Formula  Space group  System  Functional  Mean atomic volume [Å³/atom]
trigonal Pd3H2  #164  -  r²SCAN  10
orthorhombic ordered Zr0.5Ti0.5Pd  #59  nonmagnetic calculation  r²SCAN  18